Computed values

At the RPBE//rev-vdW-DF2 level, the reaction AlH2(N(CH3)3)* → AlH(N(CH3)3)* + H* on Ru(0001) (remark: this method puts whole depositions too far uphill) shows a ΔE_rxn (species adsorbed separately) of -0.03 eV.

According to RPBE//r²SCAN+rVV10, the reaction aniline → C6H6N* + H* (by C-H scission) on clean Ir(111) (slab cell with a surface area of 1.02 nm²) (remark: not checked against measurements) has an adsorbed-product state energy with respect to the isolated reactants (with annealing of the surface) of 0.52 eV.

According to HSE06-D3(BJ)//r²SCAN+rVV10, the reaction Cl* + H* → HCl(g) (recombinative desorption) at two neighbouring atoms of a step's edge (Ge-Cl and Ge-H) on Si(001)-(2×1) with SB steps lacking rebonded edge atoms and H passivation away from the reaction site (lateral cell area of 4.73 nm²) (remark: not checked against measurements; a state with two lone dangling bonds may have a lower, spin-polarized form; its electronic state is in doubt) has a ΔE to the non-interacting products (reaction energy) of 2.44 eV and a desorption energy E_des (gaseous product) of 0.30 eV.

At the rev-vdW-DF2//r²SCAN+rVV10 level, the reaction Si-H* + HfCl4 → Si-HfCl3* + HCl on (0001) face of 4H-SiC with a single hydrogen atom on every outermost silicon (slab cell with a surface area of 0.98 nm²) (remark: not checked against measurements; on the hexagonally stacked one of this polytype's two terraces) shows a ΔE_rxn (separated reactants → adsorbed products) of 1.92 eV, a ΔE, separated reactants → separated products of 2.11 eV and a desorption energy E_des of the gas-phase product of 0.19 eV.

According to RPBE//rev-vdW-DF2, the elementary step SiClCH3* → SiCH3* + Cl* on the Si-terminated (011) surface of IrSi (axes b < a < c) (remark: not checked against measurements) has a ΔE_rxn (species adsorbed separately) of -0.20 eV.

At the r²SCAN+rVV10//rev-vdW-DF2 level, the reaction CoH(tmeda)Cl* → Co(tmeda)Cl* + H* on Al/Co-terminated CoAl(110) (tmeda: tetramethylethylenediamine) (remark: this method puts whole depositions too far uphill; the energy of spin polarization is rev-vdW-DF2's; the program warned about an electronic state; the slab's lower magnetic state isn't used) shows a ΔE_rxn (species adsorbed separately) of -0.06 eV.

According to rev-vdW-DF2, H loss from CHCHCHC* to give CCHCHC* and H* on Si-terminated C49-TiSi2(021) (a axis shortest, b axis longest) (remark: not checked against measurements) has a ΔE_rxn (species adsorbed separately) of 0.05 eV.

According to rev-vdW-DF2, the reaction SiClCH2CHCH2* → CH2CHCH2* + SiCl* on Co/Si-terminated CoSi(100) (remark: not checked against measurements) has a ΔE_rxn (species adsorbed separately) of 0.29 eV.

At the RPBE//r²SCAN+rVV10 level, the etch step *NbCl4 + *Cl → NbCl5(g) (the Nb is an adatom, and takes Cl from the terrace) on Nb(110) with 0.8 Cl per nm² on its terrace (1.23 nm² cell) (remark: not checked against measurements) shows a ΔEr for forming the separated products of 4.35 eV.

At the optB88-vdW//rev-vdW-DF2 level, CHCHCH(ads) → C2H2(ads) + CH(ads) on mixed-terminated (Al/Ni) NiAl(110) (remark: not checked against measurements) shows a ΔE_rxn (species adsorbed separately) of 0.09 eV.

At the ωB97M-V//r²SCAN+rVV10 level, the reaction Ru(acac)2(CO)2 → Ru(acac)2(CO)* + CO (Ru(acac)2(CO)2 = bis(acetylacetonato)dicarbonylruthenium) at a full inhibitor layer of (dimethylamino)trimethylsilane (bound by SiMe3(NMe2) + H* → SiC3H9* + C2H7N; 2.8 per nm²) on a-SiO2 with an OH site density of 4.1 sites/nm² (slab cell with a surface area of 1.45 nm²) (remark: not checked against measurements; one patch of a glass that a learned potential made; the separated products may be too high; the slab has a lower form) shows a ΔE, separated reactants → separated products of 1.41 eV.

At the r²SCAN+rVV10//rev-vdW-DF2 level, the reaction Cu(C2H5)* → Cu* + C2H5* on Cu(111) (remark: this method puts whole depositions too far uphill) shows a ΔE_rxn (species adsorbed separately) of 0.27 eV.